{"compound": "Ag (110)/ZnV2O6 (001)", "method": "r2SCAN+rVV10 with HSE06 band edges", "remark": "this method failed a lab check: a barrier's change between two metals on one substrate", "Schottky barrier height for electrons [eV]": 0.60, "Schottky barrier height for holes [eV]": 2.98}
{"compound": "Cr (110)/B2O3 (01−11) interface", "method": "r2SCAN+rVV10 with HSE06 band edges", "Schottky barrier height for electrons [eV]": 3.28}
{"compound": "ScB2 (0001)/InSe (0001) (P-6m2)", "method": "r2SCAN+rVV10 with HSE06 band edges", "remark": "this method failed a lab check: a barrier's change between two metals on one substrate", "Schottky barrier height for electrons [eV]": 0.53, "Schottky barrier height for holes [eV]": 0.57}
{"compound": "Pt3Ge (112)/KLaO2 (10-14)", "method": "r2SCAN+rVV10 with HSE06 band edges", "remark": "this method failed a lab check: a barrier's change between two metals on one substrate", "Schottky barrier height for electrons [eV]": 2.66, "Schottky barrier height for holes [eV]": 2.47}
{"compound": "LaGa2 (10-12)/tetragonal BaTiO3 (100)", "method": "r2SCAN+rVV10 with HSE06 band edges", "remark": "this method failed a lab check: a barrier's change between two metals on one substrate", "Schottky barrier height for electrons [eV]": 0.06, "Schottky barrier height for holes [eV]": 3.22}
{"compound": "Si→In substitution at the WSi2(110)/Si(111) junction interface", "system": "sheet concentration of 1.95×10¹⁴ atoms/cm²", "method": "HSE06 hybrid DFT", "remark": "an idealized interface; the same calculation in r2SCAN failed its lab check", "n-type SBH [eV]": 0.64, "Schottky barrier height to p-type material, φ_Bp [eV]": 0.52}
{"compound": "Hf (10-10)/ZnO (10-10)", "method": "r2SCAN+rVV10 with HSE06 band edges", "remark": "this method failed a lab check: a barrier's change between two metals on one substrate", "Schottky barrier height for electrons [eV]": -0.11, "Schottky barrier height for holes [eV]": 2.63}
{"compound": "monolayer MoTe2 on Pd(110)", "method": "r2SCAN+rVV10 with HSE06 band edges", "remark": "this method failed a lab check: a barrier's change between two contacts, against spectra", "Schottky barrier height for electrons [eV]": 0.838, "Schottky barrier height for holes [eV]": 0.538}